First-principles data

| compound | symmetry | functional | V/N [Å³/atom] |
|---|---|---|---|
| silver bismuth tungstate | P-1 | GGA-PBEsol | 13.5 |
| CuAgHgSiTe4 | I-4 | GGA-PBEsol | 28.9 |
| BaMgAu2Zn2 | P-3m1 | r²SCAN | 22.5 |
| TiNbRu3Ga | Amm2 | GGA-PBEsol | 14.3 |
| ScZn2 | P6/mmm | MACE-MPA-0 (machine-learned potential) | 17.5 |
| TaRhCo | P63/mmc | MS-PBEl | 13.6 |
| Y2In2GaN5 | R-3m | MS-PBEl | 12.9 |
| HgZnTe2 | I-42d | N12 | 31.5 |